Simulation summary

| crystal | space group | system | method | remark | result |
|---|---|---|---|---|---|
| Al3AsSb2 | P3m1, #156 | at 1 GPa | r²SCAN | - | volumetric change -1.581 % |
| Hf5S2Se6Te2 | P3m1, #156 | - | HSE06 | doubtful: it includes the strain energy of another functional's geometry | formation enthalpy -1.45 eV atom⁻¹ |
| HfZrO | P3m1, #156 | +2.4% shear strain between [0001] and [1-100] | LDA | - | calculated E_gap 0.00 eV |
| CaInAuAl | Cmc2_1, #36 | - | HSE06 | doubtful: it includes the strain energy of another functional's geometry | formation enthalpy -0.58 eV atom⁻¹ |
| In4BAs2PSb2 | Cm, #8 | - | r²SCAN | - | shortest In nearest-neighbour distance 2.551 Å; maximum distance from In to its first-shell neighbors 2.840 Å |
| La4Y2O9 | P3m1 | - | PBEsol | - | static εr 23.6 |
| In5Al3Sb8 | Cm, #8 | - | MACE-MPA-0 (machine-learned potential) | - | volume 33.6 Å^3/atom |
| BaCa2S3 | Immm, #71 | - | HSE06 | - | volume 27.6 Å^3/atom |
| NaLi2P | Fm-3m, #225 | - | PBEsol | without LO-TO splitting | highest-frequency Γ mode without LO–TO splitting 350 cm⁻¹ |
| La2GaAl2Ge | P-6m2, #187 | - | HSE06 | - | density of electronic states g(E) within roughly 0.2 eV on either side of the Fermi level 0.365 states/eV per atom; GH 59.19 GPa; modulus of elasticity (Hill average) 140.0 GPa; c11 169.2 GPa; c12 43.32 GPa; c13 37.47 GPa |
| K3Na6As2P | Immm, #71 | -3% biaxial strain in the (010) plane | PBEsol | - | volume 23.3 Å^3/atom |
| FeCo4Zn3 | P4/mmm, #123 | - | PBEsol | - | B0 191 GPa |
| TiIrAl | P-62m, #189 | - | PBEsol | doubtful | phonon resistivity ρph perpendicular to c at T = 300 K 91.31 μΩ cm; phonon resistivity ρph parallel to c at T = 300 K 172.0 μΩ cm; total EPC strength λ 0.263; mean free path of electrons at 300 K 5.268 nm |
| silver antimonate | C2/m, #12 | - | LDA | - | formation enthalpy -1.26 eV atom⁻¹ |
| ZnAl2Se2S2 | P2 | - | DD-RSH-CAM | - | calculated E_gap 3.95 eV |
| SrCu2Te2 | I4/mmm, #139 | - | r²SCAN+D4 | doubtful: it includes the strain energy of another functional's geometry | formation enthalpy -0.72 eV atom⁻¹ |